Simulation summary

Calculations on ordered Mg0.5Cd0.5S0.5Te0.125Se0.375 (space group I4/mmm, no. 139) with PBEsol yield a heat of formation of -0.85 eV per atom.
With r²SCAN, we obtain for the (110) surface of FrTlCl3 (space group Fm-3m) (7.8 Å film) a specific surface energy of 0.13 J m⁻².
Calculations on Ag2CdSiTe4 (space group I-42m) with PBEsol yield a lowest zone-center optical phonon frequency (negative if imaginary) of 29.46 cm⁻¹.
Calculations on ordered Sn0.5Si2.5C (space group Pmm2, no. 25) with SCAN (remark: doubtful: it includes the strain energy of another functional's geometry) yield a heat of formation of 0.57 eV per atom.
With r²SCAN+SOC, we obtain for the point defect Al_Sn in SnNbS2Se2 (space group P-3m1, no. 164) (1 out of 4) (remark: doubtful: it includes the strain energy of another functional's geometry) a substitution energy of -1.48 eV.
With rVV10, we obtain for a neutral Sr vacancy in SrAg2S2 (space group I41/amd) (30-atom cell) a computed largest energy gap near the Fermi level of 1.951 eV and a computed E_LUMO − E_HOMO of 0.000 eV.
Calculations on B substituting for Ge in Zn2GeO4 (space group I41/amd) (1 in 4) with LDA (remark: doubtful: the moment doesn't fit the electron count, so bands are partly filled on this k-mesh) yield a total spin moment ms of the cell of 0.569 Bohr magnetons and a maximum local spin moment of 0.084 Bohr magnetons.
Calculations on Al6Pd4Nb3Hf3 (space group Amm2, no. 38) with rev-vdW-DF2 (remark: doubtful: it includes the strain energy of another functional's geometry) yield a Hf3Pd2Al3–Nb3Pd2Al3 mixing energy (P-62m endmembers as reference) of 10.55 meV/atom.